Simulation summary

We ran r²SCAN+rVV10 on an O atom (bonded to C, and to 2 Mo of the surface; one of 2 alike) of intact adsorbed dicobalt hexacarbonyl tert-butylacetylene on uncovered (110) face of molybdenum (coverage 0.65 per nm²) (remark: partly dissociated, with a bond stretched by over 18%) and found that its length of the O–C bond is 1.33 Å, its d$_{min}$(O_ads–Mo_surf) is 2.17 Å, its distance from O to the farthest surface Mo atom bonded to it is 2.28 Å and its height along the surface normal, measured from the adsorbate-free slab's topmost heavy atom is 1.8 Å.

We ran r²SCAN+rVV10 on an O atom (in C5H7O2; bonded to C, and to Hf of the surface; one of 2 alike) of reacted acetylacetone (enol) (split into C5H7O2 (on Hf) and H (on O)) on pristine surface of amorphous HfO$_{2}$ (coverage 0.84 per nm²) (remark: one small patch, and a learned potential made the glass; other products may be lower) and found that its length of the O–C bond is 1.27 Å, its oxygen–hafnium bond distance to the surface is 2.10 Å and its height along the surface normal, measured from the adsorbate-free slab's topmost heavy atom is 0.2 Å.

When an O atom (in CO; bonded to C) of the adsorbed product of the step CoCp(CO)2 → Co(C5H5)(CO)* + CO* on pristine TiN (100) facet (coverage 0.86 per nm²) is calculated with r²SCAN+rVV10 (remark: the product may have lower forms), the length of the O–C bond is 1.14 Å and the height along the surface normal, measured from the adsorbate-free slab's topmost heavy atom is 3.2 Å.

When an O atom (bonded to C, and to In of the surface; accepting an H bond from O) of intact adsorbed hexafluoroacetylacetone (enol) on pristine InP (110) facet (coverage 0.68 per nm²) is calculated with r²SCAN+rVV10, the length of the O–C bond is 1.31 Å, the oxygen–indium bond distance to the surface is 2.15 Å, the accepted H-bond length (H···acceptor, O donor) is 1.65 Å and the height along the surface normal, measured from the adsorbate-free slab's topmost heavy atom is 1.3 Å.